First-principles data

HSE06 run on rhombohedral ordered Ge1.5Si0.5Te3 (R-3, No. 148) finished: calculated minimum direct energy gap = 1.81 eV
HSE06 run on tetragonal Zn4GeO6 (I-42d, No. 122) finished: calculated minimum direct energy gap = 3.30 eV, bandgap calculated with spin–orbit coupling (SOC) = 3.29 eV, ρ = 5.13 g/cm3, energy relative to competing phases = 51 meV/atom